{"formula": "gaseous CuF2", "case": "name: copper difluoride", "xc": "B2GP-PLYP-D3(BJ)//ωB97X-D3(BJ)", "remark": "not checked against measurements", "vertical electron affinity (VEA) [eV]": 3.83, "adiabatic electron affinity (AEA) [eV]": 3.90, "negative-ion vertical detachment energy [eV]": 4.11}
{"formula": "gaseous BBr3", "case": "name: boron tribromide", "xc": "B2GP-PLYP-D3(BJ)//ωB97X-D3(BJ)", "remark": "not checked against measurements", "vertical electron affinity (VEA) [eV]": 0.24, "adiabatic electron affinity (AEA) [eV]": 0.84, "negative-ion vertical detachment energy [eV]": 1.89}
{"formula": "gaseous Ir(CO)(NH3)", "case": "name: ammine(carbonyl)iridium", "xc": "ωB97M-V//ωB97X-D3(BJ)", "remark": "not checked against measurements; unsure, as CCSD(T) disagrees; includes a large, rough spin-orbit shift", "vertical electron affinity (VEA) [eV]": 0.11, "adiabatic electron affinity (AEA) [eV]": 0.24, "negative-ion vertical detachment energy [eV]": 0.31}
{"formula": "gaseous GeClI3", "case": "name: chlorotriiodogermane", "xc": "CCSD(T)//ωB97X-D3(BJ)", "remark": "not checked against measurements; probably a little low, as the bonds to iodine come out too short", "vertical electron affinity (VEA) [eV]": 1.50, "negative-ion vertical detachment energy [eV]": 2.95}
{"formula": "gaseous CrOF4", "case": "name: tetrafluorooxochromium", "xc": "PBE0-D3(BJ)//ωB97X-D3(BJ)", "remark": "not checked against measurements", "vertical electron affinity (VEA) [eV]": 5.15, "adiabatic electron affinity (AEA) [eV]": 5.49, "negative-ion vertical detachment energy [eV]": 5.86}
{"formula": "gaseous LuBr", "case": "name: lutetium monobromide", "xc": "CCSD(T)//ωB97X-D3(BJ)", "remark": "not checked against measurements; includes a large, rough spin-orbit shift", "vertical electron affinity (VEA) [eV]": 0.39}
{"formula": "gaseous MnCp", "case": "name: (cyclopentadienyl)manganese", "xc": "PBE0-D3(BJ)//ωB97X-D3(BJ)", "remark": "not checked against measurements", "vertical electron affinity (VEA) [eV]": 0.31, "adiabatic electron affinity (AEA) [eV]": 0.52, "negative-ion vertical detachment energy [eV]": 1.01}
{"formula": "gaseous NMe2", "case": "name: dimethylaminyl radical", "xc": "ωB97M-V//ωB97X-D3(BJ)", "remark": "not checked against measurements", "vertical electron affinity (VEA) [eV]": 0.27, "negative-ion vertical detachment energy [eV]": 0.53}